Simulation summary

Formula  Space group  Method  Saturation magnetisation μ_0M_s [T]  Spin polarization P at the Fermi energy [%]
RuY<sub>3</sub>Sr  P6<sub>3</sub>/mmc, #194  DFT-r2SCAN  0.063  12